| compound | space group | functional | inverse screening length μ [Å⁻¹] |
|---|---|---|---|
| BeZn₃S₄ | R3m | a fit to the RPA's screening (on r2SCAN's bands) | 1.30 |
| BeP2N4 | Fd-3m | a fit to the RPA's screening (on r2SCAN's bands) | 1.58 |
| Ag₂SiS₃ | Cc | a fit to the RPA's screening (on r2SCAN's bands) | 1.31 |
| zinc-blende aluminum monophosphide | F4̄3m | a fit to the RPA's screening (on r2SCAN's bands) | 1.21 |
| wolframite indium orthoniobate | - | a fit to the RPA's screening (on r2SCAN's bands) | 1.43 |
| GaZn₂AgSe₄ | I4̄2m | a fit to the RPA's screening (on r2SCAN's bands) | 1.22 |
| LiTlCdSe3 | Cm | a fit to the RPA's screening (on r2SCAN's bands) | 1.13 |
| chalcopyrite lithium gallium ditelluride | - | a fit to the RPA's screening (on r2SCAN's bands) | 1.11 |
| Sr₆ScGaB₆O₁₈ | R3̄ | a fit to the RPA's screening (on r2SCAN's bands) | 1.45 |
| wurtzite-stannite MgCu₂SiSe₄ | - | a fit to the RPA's screening (on r2SCAN's bands) | 1.22 |
| ScHo₃O₆ | R3̄ | a fit to the RPA's screening (on r2SCAN's bands) | 1.39 |
| Ra2Y2O5 | Pbam | a fit to the RPA's screening (on r2SCAN's bands) | 1.36 |
| In₂Zn₃Te₆ | C2 | a fit to the RPA's screening (on r2SCAN's bands) | 1.14 |
| Nb₄Ra₅O₁₅ | P3̄m1 | a fit to the RPA's screening (on r2SCAN's bands) | 1.42 |
| Ga₂TeSe | P6̄m2 | a fit to the RPA's screening (on r2SCAN's bands) | 1.17 |
| MgCu₂GeTe₄ | I4̄2m | a fit to the RPA's screening (on r2SCAN's bands) | 1.15 |
| Ag2BeGeSe4 | I-4 | a fit to the RPA's screening (on r2SCAN's bands) | 1.22 |
| chalcopyrite SnMgP₂ | - | a fit to the RPA's screening (on r2SCAN's bands) | 1.17 |
| Al2(CN2)3 | R-3c | a fit to the RPA's screening (on r2SCAN's bands) | 1.39 |
| ZnCaTeSe | R3m | a fit to the RPA's screening (on r2SCAN's bands) | 1.13 |
| VNb₃La₄O₁₆ | P4̄ | a fit to the RPA's screening (on r2SCAN's bands) | 1.41 |
| AsSe₂ | P2₁ | a fit to the RPA's screening (on r2SCAN's bands) | 1.20 |
| Al₂SiTe | I4̄2d | a fit to the RPA's screening (on r2SCAN's bands) | 1.14 |
| Ga₃K | I4̄m2 | a fit to the RPA's screening (on r2SCAN's bands) | 1.13 |
| CuDyBaTe₃ | Cmcm | a fit to the RPA's screening (on r2SCAN's bands) | 1.20 |
| Li3AuO3 | P42/mnm | a fit to the RPA's screening (on r2SCAN's bands) | 1.32 |
| Al₂MgTe₂S₂ | R3̄m | a fit to the RPA's screening (on r2SCAN's bands) | 1.17 |
| 4H-zinc monosulfide | - | a fit to the RPA's screening (on r2SCAN's bands) | 1.28 |
| Al₂InN₃ | P6₃mc | a fit to the RPA's screening (on r2SCAN's bands) | 1.36 |
| langbeinite-type Be₃Mg₂K₂F₁₂ | - | a fit to the RPA's screening (on r2SCAN's bands) | 1.45 |
| BaTi₂O₅ (BT2) | Pnma | a fit to the RPA's screening (on r2SCAN's bands) | 1.38 |
| ZnCdHg₂S₄ | I4̄2m | a fit to the RPA's screening (on r2SCAN's bands) | 1.23 |